DFT results

formula	space group	method	elastic constant C44 [GPa]	Poisson's ratio (Hill average)	longitudinal speed of sound in a polycrystal [km/s]	transverse speed of sound in a polycrystal [km/s]	elastic Debye temperature [K]
KLiTlBi	R3m	PET-OMAD-S (machine-learned potential)	7.98	0.284	2.263	1.243	129.5